{"formula": "P2S3", "sg": "Pnma", "xc": "DFT (LDA)", "mean electron mass [m_e]": 0.33}